First-principles data

## a-HfO2 with a surface OH coverage of 6.7 per nm², reaction O-[C5H13O2Si]* + Hf(NMe2)4 → O-Hf(NMe2)3* + [C5H13O2Si]NMe2* (Hf(NMe2)4 = tetrakis(dimethylamido)hafnium) at a full inhibitor layer of trimethoxy(propyl)silane (bound by Si(nPr)(OMe)3 + H* → SiC5H13O2* + CH4O; 2.5 per nm²), less one molecule per cell,, 1.19 nm² surface unit cell, gas-phase pressure of 10 Pa
transition-state theory on optB88-vdW//r²SCAN+rVV10 results
remark: not checked against measurements; a by-product's leaving isn't counted; from a constrained structure, not a true saddle; one patch of a glass that a learned potential made; other bonds change too; the product can fall back, so it assumes a further step that takes 1 s; the true top may be higher; with estimated vibrations
log10 of the site-normalized net reaction rate in s⁻¹ at 150 °C, with competing channels neglected: -16.3
log10 of the site-normalized net reaction rate in s⁻¹ at 250 °C, with competing channels neglected: -17.2
log10 of the site-normalized net reaction rate in s⁻¹ at 350 °C, with competing channels neglected: -17.7

## Ti3B4 (Immm), J ∥ [010] on (101), single crystal, Fuchs-Sondheimer-type diffuse surfaces with p = 0
r²SCAN + a Boltzmann size-effect model results
remark: not checked against measurements; its bulk resistivity comes from a calculation that missed its lab check
295 K resistivity of a 5 nm-thick film: 40.7 micro-ohm cm
295 K resistivity of a 10 nm-thick film: 29.4 micro-ohm cm
295 K resistivity of a 20 nm-thick film: 23.0 micro-ohm cm

## N dangling bond with three Ga back bonds close to the interface of Al2O3 on (0001) Al0.25Ga0.75N, 1.0 Å into the Al0.25Ga0.75N from interface 2, the N face, (000-1), of Al0.25Ga0.75N against Al2O3, total charge 0, reaction: N• + H2 → N-H + H
HISS results
remark: one path at one site in one model; a doubtful saddle; no saddle lies above both ends; not checked against measurements
ΔETS vs. DB⁰ + H2(g): 0.52 eV

## a-SiO2 with a surface OH coverage of 4.1 per nm², reaction O-[C4H12NSi]* + Hf(OtBu)4 → O-Hf(OtBu)3* + [C4H12NSi]OtBu (Hf(OtBu)4 = tetrakis(tert-butoxo)hafnium) at a full inhibitor layer of bis(dimethylamino)dimethylsilane (bound by SiMe2(NMe2)2 + H* → SiC4H12N* + C2H7N; 2.1 per nm²), less one molecule per cell,, 1.45 nm² surface unit cell, gas-phase pressure of 10 Pa
transition-state theory on r²SCAN+rVV10 results
remark: not checked against measurements; crowded by its periodic images; from a constrained structure, not a true saddle; one patch of a glass that a learned potential made; the reference layer relaxed to a lower form; the slab has a lower form; with estimated vibrations
log10 of the site-normalized net reaction rate in s⁻¹ at 150 °C, with competing channels neglected: -16.7
log10 of the site-normalized net reaction rate in s⁻¹ at 250 °C, with competing channels neglected: -14.6
log10 of the site-normalized net reaction rate in s⁻¹ at 350 °C, with competing channels neglected: -13.1

## C in place of one Ni atom 4.2 Å below the Al/Ni-terminated NiAl(110) surface, C relaxes off the site
r²SCAN+rVV10 on rescaled rev-vdW-DF2 geometries results
remark: the same calculation in rev-vdW-DF2 missed its lab check on pure metals
C-for-Ni replacement energy (reservoirs: gaseous CH4 minus 2 H2, ferromagnetic bulk Ni): 4.98 eV

## gas-phase reaction SiMe2(OMe)2 + HF → SiMe2F(OMe) + MeOH
r²SCAN-D4//PBE0-D3(BJ) results
remark: not checked against measurements; the barrier from the reactants' complex may be much higher
one-step enthalpic barrier at 298 K, measured from the isolated reactants: 43.9 kJ/mol

## SrAu5 (P6/mmm), r2SCAN lattice parameters and atomic positions
HSE06 results
⟨vF⟩: 11.4 ×10⁵ m/s

## In-Ga-Zn oxide (amorphous, 2:1:1 metal atomic ratio), O atom (bonded to 1 In and 2 Ga; 2.80 Å from the defect) at an O vacancy holding one H (charge -1; as H on metal; the missing O was bonded to 1 Ga and 2 Zn; nearest metals Zn at 1.6 Å, Ga at 1.6 Å, Zn at 2.2 Å, Zn at 2.6 Å and In at 3.3 Å)
r2SCAN results
remark: such values missed their lab check; a learned potential made the glass; the structure isn't a minimum in HSE06; it may ionize in a larger cell; metals trap two of the electrons, and in HSE06 such forms are almost never as stable as charge +1
¹⁷O quadrupolar coupling constant C_Q: 5.28 MHz
η (EFG): 0.18

## In-Ga-Zn oxide (amorphous, 3:1:2 metal atomic ratio), In atom (neighbours O at 2.11, 2.14, 2.15, 2.18 and 2.20 Å; nearest metal In at 3.13 Å; 2.02 Å from the defect) at an O vacancy (charge +1; the missing O was bonded to 3 In; nearest metals In at 2.0 Å, In at 2.0 Å, In at 2.2 Å, Ga at 3.5 Å and Zn at 3.7 Å)
HSE06 on r²SCAN geometries results
remark: a learned potential made the glass; this form is never the stable one in HSE06
s-channel spin population in the atom's projector augmented-wave sphere: 0.031 electrons
l = 1 projected spin population in the atom's PAW augmentation sphere: 0.026 electrons
on-site d spin population (PAW sphere): 0.010 electrons

## reaction Ni(CH2CHCH2)Cp(g) + 2 SiH4(g) → NiSi2(s) + 8/5 CpH(g) + 21/5 H2(g)
rev-vdW-DF2 results
remark: this method missed its lab check, putting depositions too far uphill
ΔE_elec of reaction: -1.65 eV
reaction Gibbs energy at 200 °C with all gaseous species at partial pressures of 1 bar: -3.26 eV
reaction Gibbs energy at 300 °C with all gaseous species at partial pressures of 1 bar: -3.56 eV
reaction Gibbs energy at 400 °C with all gaseous species at partial pressures of 1 bar: -3.87 eV

## the aqueous cleavage of the Si-O bond of Si(CH3)(OH)2-OSiH3 (a cluster model of a low-k organosilicate) by H3PO4, 3 further explicit waters, etchant at 1 mol/L, associative path
PBE0-D3(BJ)/SMD//B3LYP-D4 results
remark: this method missed its lab check
Gibbs free energy of the reactant complex relative to the separated reactants at 25 °C: 14.2 kJ/mol
Gibbs free energy of the first transition state (Si-O bond formation) relative to the separated reactants at 25 °C: 72.2 kJ/mol
ΔG(INT) vs. separated reactants (adduct, 25 °C): 66.3 kJ/mol
ΔG(separated reactants → TS2) for Si–O bond cleavage with transfer of hydrogen at 25 °C: 82.2 kJ/mol
relative Gibbs energy of the post-reaction complex (25 °C, separated reactants as zero): 14.3 kJ/mol

## amorphous indium zinc oxide with an atomic In:Zn ratio of 5:1, In atom (bonded to 5 O; 2.72 Å from the defect) at interstitial H (charge -1; as H on metal; nearest metals In at 1.9 Å, In at 2.0 Å, In at 2.7 Å, In at 2.9 Å and In at 3.4 Å)
r2SCAN results
remark: such values missed their lab check, which had only other elements; a learned potential made the glass; usually not the lowest form at this charge; includes a lasting rearrangement of the glass
¹¹⁵In quadrupole coupling C_Q (eQV_zz/h): -241 MHz
η (EFG): 0.70

## In-Ga-Zn oxide (amorphous, 5:1:3 metal atomic ratio), O atom (bonded to 3 In and 1 Zn; 3.35 Å from the defect) at interstitial H (charge +1; as a hydroxyl; nearest metals In at 2.6 Å, Zn at 2.6 Å, In at 2.6 Å, In at 2.6 Å and In at 2.7 Å)
r2SCAN results
remark: not checked against measurements; a learned potential made the glass; without the cell's charged background, about 0.2 eV higher per unit of positive charge; with the core hole its sign may differ
initial-state O 1s core-level binding energy shift relative to the O average in the defect-free film: 0.00 eV
O 1s binding energy shift without final-state effects, relative to the same atom in the absence of the defect: 0.21 eV

## β-Si3N4, substitutional C on the N site paired with substitutional B on the Si site, charge +2, C1 symmetry, atom: the defect's B, with 3 N as neighbours
r2SCAN results
Einstein frequency along the stiffest axis (all other atoms fixed): 992 cm-1
ν̃_E (intermediate-stiffness axis, all other atoms fixed): 910 cm-1
single-atom vibrational frequency in the softest direction with all other atoms frozen: 593 cm-1

## fluorinated wurtzite ZnO(10-10), with 11.9 F per nm², Cl atom (in Cl3Hf; bonded to Hf, and to 2 Zn of the surface) of reacted HfCl4 (split into Cl3Hf (on F, O and Zn) and Cl (on Zn)), coverage 0.75 per nm²
PBEsol ΔSCF on r²SCAN+rVV10 geometries results
remark: its lab check passed, but had no case like this; the surface is metastable, as it has a lower form; other products may be lower
Cl 2p3/2 core-level binding energy (CLBE, from the surface's pre-adsorption vacuum level, aligned to one measured peak): 205.89 eV

## Si(110), with one H on each top Si atom, etch step (*Si)(*SiH)SiF2 + HF(g) → (*Si)SiF3 + *SiH2 (HF breaking the Si-Si chain bond; once the site has reacted with 1 HF), 1.25 nm² cell
r²SCAN+rVV10 results
outward dipole moment of the cell at the TS relative to the unreacted surface: -0.05 e Å
Hirshfeld charge of the reacting F in the TS: -0.11 e
Hirshfeld charge of the reacting H in the TS: 0.07 e
change Δp in the outward component of the cell's electric dipole moment from the starting surface to the final state with products adsorbed: -0.10 e Å

## CH2NH2* → CHNH2* + H* step on the Si-terminated IrSi(011) slab (axes b < a < c)
harmonic transition-state theory on r²SCAN+rVV10//rev-vdW-DF2 results
remark: the same calculation in rev-vdW-DF2 missed its lab check on barriers
200 °C forward rate constant, log10(k/s⁻¹): 5.7
300 °C forward rate constant, log10(k/s⁻¹): 7.1
400 °C forward rate constant, log10(k/s⁻¹): 8.1
log₁₀(k_−1/s⁻¹), reverse step, per site with θ = 1 for each reacting adsorbate, T = 300 °C: 7.7

## a-InGaZnO4 (low density, 5.53 g/cc), O atom (bonded to 1 In and 2 Ga; 2.63 Å from the defect) at interstitial H (charge -1; as a hydroxyl; nearest metals Ga at 2.4 Å, In at 2.8 Å, In at 2.8 Å, Ga at 2.9 Å and Zn at 2.9 Å)
r2SCAN results
remark: not checked against measurements; a learned potential made the glass; it may ionize in a larger cell; metals trap two of the electrons, and in HSE06 such forms are almost never as stable as charge +1; includes a lasting rearrangement of the glass; without the cell's charged background, about 0.2 eV higher per unit of positive charge; with the core hole its sign may differ
initial-state O 1s core-level binding energy shift relative to the O average in the defect-free film: -0.37 eV
O 1s binding energy shift without final-state effects, relative to the same atom in the absence of the defect: -0.27 eV

## HfO2:B (12.5 cat%) in the monoclinic P21/c phase with compensating V_O on 3.12% of sites, fully relaxed Hf28B4O62 supercell, one special quasi-random structure
r²SCAN+rVV10 results
mean B charge state from Bader partitioning, positive for electron loss: 2.43 e
mean Hf charge state from Bader partitioning, positive for electron loss: 2.72 e
mean O charge state from Bader partitioning, positive for electron loss: -1.38 e

## Sc(acac)3 adsorbed on Al/Sc-terminated Al3Sc(111), acac: acetylacetonate
optB88-vdW//rev-vdW-DF2 results
remark: the same calculation in rev-vdW-DF2 missed its lab check
binding energy to the surface (negative if bound): -3.14 eV
formation energy taking Sc(s), CH4(g), H2O(g) and H2(g) as the reference states: 6.28 eV

## surface reaction ZnF(ads) + H(ads) → Zn(ads) + HF(ads) on Ru(0001)
harmonic transition-state theory on r²SCAN+rVV10//rev-vdW-DF2 results
remark: the same calculation in rev-vdW-DF2 missed its lab check on barriers; the saddle is only one stage's, and another may be higher; DFT didn't follow the whole path
log10 of the forward reaction rate per site in s⁻¹ at unit coverages and 200 °C: 1.2
log10 of the forward reaction rate per site in s⁻¹ at unit coverages and 300 °C: 3.3
log10 of the forward reaction rate per site in s⁻¹ at unit coverages and 400 °C: 4.7
log₁₀(k_−1/s⁻¹), reverse step, per site with θ = 1 for each reacting adsorbate, T = 300 °C: 12.5

## the transition state of the gas-phase protolysis TiCl4 + HN(CH3)2 → Ti(N(CH3)2)Cl3 + HCl, singlet path
ωB97X-D3(BJ) results
absolute value of the imaginary frequency: 566 cm-1
Hirshfeld fragment charge (first reactant): -0.19 e

## Si(NH2)2(OH)-NH2 + H3PO4 reaction in water (Si–N bond breaking, silicon nitride cluster model), explicit solvation by 3 further H2O, 1 mol dm⁻³ etchant, by an associative mechanism
r²SCAN-D4/SMD//B3LYP-D4 results
remark: this method missed its lab check; the change with temperature is unreliable; ωB97M-V's Si-N barriers are far below those from measured etch rates
log10 of the Eyring rate constant per bond (s⁻¹) at 80 °C and 1 M etchant: 6.5
log10 of the Eyring rate constant per bond (s⁻¹) at 160 °C and 1 M etchant: 7.9

## Ru2Si (Pnma), r2SCAN structure, axes b < a < c
r²SCAN + spin-orbit coupling results
resistivity–mean free path product for transport along a, constant-λ approximation: 16.8 ×10⁻¹⁶ Ω m²
(ρ₀λ)_b, constant mean free path: 9.21 ×10⁻¹⁶ Ω m²
product of bulk resistivity and electron mean free path for current along c, with constant mean free path: 16.7 ×10⁻¹⁶ Ω m²
resistivity × mean free path (constant MFP, based on direction-averaged conductivity): 13.2 ×10⁻¹⁶ Ω m²